formula  case  functional  remark  result
gaseous RhFCl2  name: dichlorofluororhodium  binary-encounter-Bethe (BEB) theory on G0W0 levels//ωB97X-D3(BJ)  not checked against measurements  total electron impact ionisation cross-section at 12 eV 0.195 Å²; total electron impact ionisation cross-section at 15 eV 1.48 Å²; total electron impact ionisation cross-section at 20 eV 4.35 Å²; total electron impact ionisation cross-section at 30 eV 8.35 Å²; total electron impact ionisation cross-section at 50 eV 11.8 Å²; total electron impact ionisation cross-section at 70 eV 12.8 Å²
gaseous IrF3(OH)  name: trifluoro(hydroxo)iridium  binary-encounter-Bethe (BEB) theory on Hartree-Fock orbitals with an ωB97M-V threshold  not checked against measurements; its ionization threshold is unsure  total electron impact ionisation cross-section at 12 eV 0.0110 Å²
gaseous CoOBr2  name: dibromooxocobalt  binary-encounter-Bethe (BEB) theory on G0W0 levels//ωB97X-D3(BJ)  not checked against measurements  total electron impact ionisation cross-section at 12 eV 0.347 Å²; total electron impact ionisation cross-section at 15 eV 2.09 Å²; total electron impact ionisation cross-section at 20 eV 4.91 Å²; total electron impact ionisation cross-section at 30 eV 8.56 Å²; total electron impact ionisation cross-section at 50 eV 11.6 Å²; total electron impact ionisation cross-section at 70 eV 12.3 Å²
gaseous RhF(OH)  name: fluoro(hydroxo)rhodium  binary-encounter-Bethe (BEB) theory on G0W0 levels//ωB97X-D3(BJ)  not checked against measurements  total electron impact ionisation cross-section at 12 eV 0.272 Å²; total electron impact ionisation cross-section at 15 eV 1.19 Å²; total electron impact ionisation cross-section at 20 eV 3.05 Å²; total electron impact ionisation cross-section at 30 eV 5.67 Å²; total electron impact ionisation cross-section at 50 eV 8.06 Å²; total electron impact ionisation cross-section at 70 eV 8.87 Å²
gaseous n-C3F7  name: heptafluoropropyl radical  binary-encounter-Bethe (BEB) theory on G0W0 levels//ωB97X-D3(BJ)  not checked against measurements  total electron impact ionisation cross-section at 12 eV 0.0489 Å²; total electron impact ionisation cross-section at 15 eV 0.181 Å²; total electron impact ionisation cross-section at 20 eV 1.24 Å²; total electron impact ionisation cross-section at 30 eV 4.80 Å²; total electron impact ionisation cross-section at 50 eV 9.19 Å²; total electron impact ionisation cross-section at 70 eV 11.2 Å²
gaseous SiCl(OH)  name: chloro(hydroxo)silicon  binary-encounter-Bethe (BEB) theory on G0W0 levels//ωB97X-D3(BJ)  not checked against measurements  total electron impact ionisation cross-section at 12 eV 0.306 Å²; total electron impact ionisation cross-section at 15 eV 1.39 Å²; total electron impact ionisation cross-section at 20 eV 3.38 Å²; total electron impact ionisation cross-section at 30 eV 6.06 Å²; total electron impact ionisation cross-section at 50 eV 8.14 Å²; total electron impact ionisation cross-section at 70 eV 8.51 Å²
gaseous NiCl2(thf)  name: dichloro(tetrahydrofuran)nickel  binary-encounter-Bethe (BEB) theory on G0W0 levels//ωB97X-D3(BJ)  not checked against measurements  total electron impact ionisation cross-section at 12 eV 0.544 Å²; total electron impact ionisation cross-section at 15 eV 2.74 Å²; total electron impact ionisation cross-section at 20 eV 7.03 Å²; total electron impact ionisation cross-section at 30 eV 13.6 Å²; total electron impact ionisation cross-section at 50 eV 19.6 Å²; total electron impact ionisation cross-section at 70 eV 21.3 Å²
gaseous HfBr4  name: hafnium tetrabromide  binary-encounter-Bethe (BEB) theory on G0W0 levels//ωB97X-D3(BJ)  not checked against measurements  total electron impact ionisation cross-section at 12 eV 0.482 Å²; total electron impact ionisation cross-section at 15 eV 4.28 Å²; total electron impact ionisation cross-section at 20 eV 9.83 Å²; total electron impact ionisation cross-section at 30 eV 16.2 Å²; total electron impact ionisation cross-section at 50 eV 20.3 Å²; total electron impact ionisation cross-section at 70 eV 20.6 Å²
gaseous YCl2(OMe)  name: dichloro(methoxo)yttrium  binary-encounter-Bethe (BEB) theory on G0W0 levels//ωB97X-D3(BJ)  not checked against measurements  total electron impact ionisation cross-section at 12 eV 0.394 Å²; total electron impact ionisation cross-section at 15 eV 2.76 Å²; total electron impact ionisation cross-section at 20 eV 6.56 Å²; total electron impact ionisation cross-section at 30 eV 11.5 Å²; total electron impact ionisation cross-section at 50 eV 15.4 Å²; total electron impact ionisation cross-section at 70 eV 16.2 Å²
gaseous InCl2(OH)  name: dichloro(hydroxo)indium  binary-encounter-Bethe (BEB) theory on G0W0 levels//ωB97X-D3(BJ)  not checked against measurements  total electron impact ionisation cross-section at 12 eV 0.0238 Å²; total electron impact ionisation cross-section at 15 eV 1.54 Å²; total electron impact ionisation cross-section at 20 eV 4.35 Å²; total electron impact ionisation cross-section at 30 eV 8.09 Å²; total electron impact ionisation cross-section at 50 eV 11.5 Å²; total electron impact ionisation cross-section at 70 eV 12.3 Å²
gaseous SnMe3(CF3)  name: trimethyl(trifluoromethyl)tin  binary-encounter-Bethe (BEB) theory on G0W0 levels//ωB97X-D3(BJ)  not checked against measurements  total electron impact ionisation cross-section at 12 eV 0.401 Å²; total electron impact ionisation cross-section at 15 eV 1.54 Å²; total electron impact ionisation cross-section at 20 eV 5.22 Å²; total electron impact ionisation cross-section at 30 eV 11.1 Å²; total electron impact ionisation cross-section at 50 eV 16.3 Å²; total electron impact ionisation cross-section at 70 eV 17.8 Å²
gaseous IrO2Cl2  name: dichlorodioxoiridium  binary-encounter-Bethe (BEB) theory on Hartree-Fock orbitals with an ωB97M-V threshold  not checked against measurements; its ionization threshold is unsure  total electron impact ionisation cross-section at 12 eV 0.123 Å²
gaseous AlH3(NH3)  name: amminetrihydridoaluminium  binary-encounter-Bethe (BEB) theory on G0W0 levels//ωB97X-D3(BJ)  not checked against measurements  total electron impact ionisation cross-section at 12 eV 0.655 Å²; total electron impact ionisation cross-section at 15 eV 1.97 Å²; total electron impact ionisation cross-section at 20 eV 3.87 Å²; total electron impact ionisation cross-section at 30 eV 6.28 Å²; total electron impact ionisation cross-section at 50 eV 7.78 Å²; total electron impact ionisation cross-section at 70 eV 7.83 Å²
gaseous WO2(OMe)2  name: dimethoxodioxotungsten  binary-encounter-Bethe (BEB) theory on G0W0 levels//ωB97X-D3(BJ)  not checked against measurements  total electron impact ionisation cross-section at 12 eV 0.188 Å²; total electron impact ionisation cross-section at 15 eV 1.60 Å²; total electron impact ionisation cross-section at 20 eV 4.96 Å²; total electron impact ionisation cross-section at 30 eV 10.2 Å²; total electron impact ionisation cross-section at 50 eV 15.1 Å²; total electron impact ionisation cross-section at 70 eV 16.6 Å²
gaseous SbOBr2  name: dibromooxoantimony  binary-encounter-Bethe (BEB) theory on G0W0 levels//ωB97X-D3(BJ)  not checked against measurements  total electron impact ionisation cross-section at 12 eV 0.580 Å²; total electron impact ionisation cross-section at 15 eV 2.82 Å²; total electron impact ionisation cross-section at 20 eV 6.31 Å²; total electron impact ionisation cross-section at 30 eV 10.6 Å²; total electron impact ionisation cross-section at 50 eV 13.7 Å²; total electron impact ionisation cross-section at 70 eV 14.0 Å²
gaseous AlCl2(SH)  name: dichloro(sulfanyl)aluminium  binary-encounter-Bethe (BEB) theory on G0W0 levels//ωB97X-D3(BJ)  not checked against measurements  total electron impact ionisation cross-section at 12 eV 0.206 Å²; total electron impact ionisation cross-section at 15 eV 1.93 Å²; total electron impact ionisation cross-section at 20 eV 5.44 Å²; total electron impact ionisation cross-section at 30 eV 9.85 Å²; total electron impact ionisation cross-section at 50 eV 13.0 Å²; total electron impact ionisation cross-section at 70 eV 13.3 Å²
gaseous AlEtCl2  name: dichloro(ethyl)aluminium  binary-encounter-Bethe (BEB) theory on G0W0 levels//ωB97X-D3(BJ)  not checked against measurements  total electron impact ionisation cross-section at 12 eV 0.154 Å²; total electron impact ionisation cross-section at 15 eV 1.94 Å²; total electron impact ionisation cross-section at 20 eV 5.83 Å²; total electron impact ionisation cross-section at 30 eV 11.0 Å²; total electron impact ionisation cross-section at 50 eV 14.9 Å²; total electron impact ionisation cross-section at 70 eV 15.5 Å²
gaseous NbCl5(NH3)  name: amminepentachloroniobium  binary-encounter-Bethe (BEB) theory on G0W0 levels//ωB97X-D3(BJ)  not checked against measurements  total electron impact ionisation cross-section at 12 eV 0.552 Å²; total electron impact ionisation cross-section at 15 eV 3.96 Å²; total electron impact ionisation cross-section at 20 eV 10.2 Å²; total electron impact ionisation cross-section at 30 eV 18.2 Å²; total electron impact ionisation cross-section at 50 eV 24.3 Å²; total electron impact ionisation cross-section at 70 eV 25.3 Å²
gaseous YCl2(OiPr)  name: dichloro(isopropoxo)yttrium  binary-encounter-Bethe (BEB) theory on G0W0 levels//ωB97X-D3(BJ)  not checked against measurements  total electron impact ionisation cross-section at 12 eV 0.492 Å²; total electron impact ionisation cross-section at 15 eV 3.29 Å²; total electron impact ionisation cross-section at 20 eV 8.35 Å²; total electron impact ionisation cross-section at 30 eV 15.1 Å²; total electron impact ionisation cross-section at 50 eV 20.6 Å²; total electron impact ionisation cross-section at 70 eV 21.7 Å²
gaseous BrNO  name: nitrosyl bromide  binary-encounter-Bethe (BEB) theory on G0W0 levels//ωB97X-D3(BJ)  not checked against measurements  total electron impact ionisation cross-section at 12 eV 0.461 Å²; total electron impact ionisation cross-section at 15 eV 1.56 Å²; total electron impact ionisation cross-section at 20 eV 3.05 Å²; total electron impact ionisation cross-section at 30 eV 5.28 Å²; total electron impact ionisation cross-section at 50 eV 7.07 Å²; total electron impact ionisation cross-section at 70 eV 7.43 Å²
gaseous Nb(NtBu)F3  name: (tert-butylimido)trifluoroniobium  binary-encounter-Bethe (BEB) theory on G0W0 levels//ωB97X-D3(BJ)  not checked against measurements  total electron impact ionisation cross-section at 12 eV 0.313 Å²; total electron impact ionisation cross-section at 15 eV 1.52 Å²; total electron impact ionisation cross-section at 20 eV 5.75 Å²; total electron impact ionisation cross-section at 30 eV 12.4 Å²; total electron impact ionisation cross-section at 50 eV 18.4 Å²; total electron impact ionisation cross-section at 70 eV 20.3 Å²
gaseous WO2Et2  name: diethyldioxotungsten  binary-encounter-Bethe (BEB) theory on G0W0 levels//ωB97X-D3(BJ)  not checked against measurements  total electron impact ionisation cross-section at 12 eV 0.341 Å²; total electron impact ionisation cross-section at 15 eV 2.13 Å²; total electron impact ionisation cross-section at 20 eV 6.51 Å²; total electron impact ionisation cross-section at 30 eV 12.9 Å²; total electron impact ionisation cross-section at 50 eV 18.2 Å²; total electron impact ionisation cross-section at 70 eV 19.6 Å²
gaseous BMe2(hfac)  name: (hexafluoroacetylacetonato)dimethylborane  binary-encounter-Bethe (BEB) theory on G0W0 levels//ωB97X-D3(BJ)  not checked against measurements  total electron impact ionisation cross-section at 12 eV 0.223 Å²; total electron impact ionisation cross-section at 15 eV 1.48 Å²; total electron impact ionisation cross-section at 20 eV 5.49 Å²; total electron impact ionisation cross-section at 30 eV 13.5 Å²; total electron impact ionisation cross-section at 50 eV 21.7 Å²; total electron impact ionisation cross-section at 70 eV 24.6 Å²
gaseous ZrF4(py)  name: tetrafluoro(pyridine)zirconium  binary-encounter-Bethe (BEB) theory on G0W0 levels//ωB97X-D3(BJ)  not checked against measurements  total electron impact ionisation cross-section at 12 eV 0.197 Å²; total electron impact ionisation cross-section at 15 eV 1.24 Å²; total electron impact ionisation cross-section at 20 eV 5.13 Å²; total electron impact ionisation cross-section at 30 eV 11.6 Å²; total electron impact ionisation cross-section at 50 eV 18.0 Å²; total electron impact ionisation cross-section at 70 eV 20.2 Å²